DFT results

4H-silicon carbide (P63mc), N at an interstitial site next to a Ti-on-Si substitution, 4H polytype, charge +2, spin 1/2, on the quasi-cubic site of Si, about Cs symmetry, nucleus: C with 4 Si at 1.84 to 1.89 Å, 3.76 Å from the atom with the most spin, mean of 2 alike
functional: HSE06
¹³C Fermi contact term a: 9.52 MHz
dipolar part of the ¹³C hyperfine interaction, (A∥ − A_iso)/2: 2.33 MHz
local spin population from Voronoi analysis: 0.020 electrons
s-orbital spin population in the atom's PAW sphere: 0.002 electrons
local p-channel spin population (PAW-sphere projection): 0.011 electrons

diamond (carbon), substitutional Ga impurity, charge 0, spin 1/2, about C3v symmetry, nucleus: C with 4 C at 1.52 to 1.56 Å, 4.17 Å from the atom with the most spin, mean of 3 alike
functional: DD-PBE0 on HSE06 geometries
¹³C Fermi contact term a: 2.26 MHz
dipolar part of the ¹³C hyperfine interaction, (A∥ − A_iso)/2: 2.53 MHz
local spin population from Voronoi analysis: 0.016 electrons